With r2SCAN+rVV10, we obtain for a vanadium-for-bismuth substitution in rhombohedral Bi2Se3 (#166) a Q_Bader(V), q = +1 of 1.47 e, a Q_Bader(V), q = 0 of 1.42 e and a Q_Bader(V), q = -1 of 1.22 e.

With r2SCAN, we obtain for a vanadium-for-barium substitution in tetragonal BaO3Ti (#99) (remark: the perfect host is probably unstable at 0 K) a Q_Bader(V), q = +3 of 2.25 e, a Q_Bader(V), q = +1 of 1.84 e and a Q_Bader(V), q = 0 of 1.56 e.